Simulation summary

Task: estimate the r2SCAN+rVV10 result for an antiparallel bilayer of GaSe-type AlSe on PtSe2 sliding from AbC AccA to AbC BaaB stacking (atomic planes listed from the bottom, A/B/C for anions, layers strained to share one in-plane unit cell) (remark: not checked against measurements).
Answer: energy barrier to sliding out of AbC BaaB stacking 16.88 meV per unit cell, sliding barrier per area (out of AbC BaaB stacking) 1.413 meV/Å², ΔE_slide out of AbC AccA stacking 14.32 meV per unit cell and peak interlayer shear stress (out of AbC BaaB stacking) 320 MPa

Task: estimate the rev-vdW-DF2 result for a parallel bilayer of WSi2N4 sliding from AbBcBbA BcCaCcB to AbBcBbA CaAbAaC stacking (under a vertical pressure of 2 GPa, sites lettered from the bottom, anions in capitals) (remark: not checked against measurements; this method probably binds layers somewhat too strongly).
Answer: sliding energy barrier 18.83 meV per unit cell and energy barrier per unit area for interlayer sliding 2.570 meV/Å²